Task: estimate the LAK result for Sc2BN3 in P-3m1, no. 164 (remark: doubtful: it includes the strain energy of another functional's geometry).
Answer: E_f -0.77 eV atom⁻¹

Task: estimate the LDA result for Mo3Pt in Pm-3m, no. 221.
Answer: E_f -0.12 eV atom⁻¹

Q: What does PBE give for BaMgSTe in R3m?
A: The E_f is -1.40 eV atom⁻¹.

Task: estimate the PBE result for In6P4SbAs in Cm (remark: doubtful: it includes the strain energy of another functional's geometry).
Answer: E_f -0.19 eV atom⁻¹

Task: estimate the WC result for Ta2Ru2RhCo3 in C2/m, no. 12 (remark: doubtful: it includes the strain energy of another functional's geometry).
Answer: E_f -0.25 eV atom⁻¹

Task: estimate the PBE result for Pd2RuCoGe2 in P-6m2 (remark: doubtful: it includes the strain energy of another functional's geometry).
Answer: E_f -0.15 eV atom⁻¹

Task: estimate the vdW-DF-cx result for W2MoC2Si in Amm2 (remark: doubtful: it includes the strain energy of another functional's geometry).
Answer: E_f -0.06 eV atom⁻¹

Q: What does PBEsol give for Al2NP in P-4m2?
A: The E_f is -0.78 eV atom⁻¹.

Q: What does SevenNet-l3i5 (machine-learned potential) give for CuWMoAl in F-43m, no. 216?
A: The E_f is 0.13 eV atom⁻¹.

Task: estimate the PBE result for AlSc2N3 in Immm, no. 71 (remark: doubtful: it includes the strain energy of another functional's geometry).
Answer: E_f -1.58 eV atom⁻¹

Q: What does PBE give for Al4C2Si in R3m?
A: The E_f is 0.18 eV atom⁻¹.

Task: estimate the RPBE+D3 result for Ge3C in P3m1, no. 156.
Answer: E_f 0.55 eV atom⁻¹

Task: estimate the r2SCAN result for Cu4ScGa3O8 in P-3m1, no. 164 (remark: doubtful: it includes the strain energy of another functional's geometry).
Answer: E_f -1.75 eV atom⁻¹

Q: What does PET-OMAD-S (machine-learned potential) give for Hg3Bi2 in P-3m1, no. 164 (remark: doubtful: it relaxed to a cell whose proportions differ from the given one's by over 8%)?
A: The E_f is 0.04 eV atom⁻¹.

Task: estimate the PBE result for WRu2 in Fd-3m, no. 227.
Answer: E_f 0.34 eV atom⁻¹

Q: What does PBEsol give for BiIn2GaO6 in R3, no. 146 (remark: doubtful: it includes the strain energy of another functional's geometry)?
A: The E_f is -1.57 eV atom⁻¹.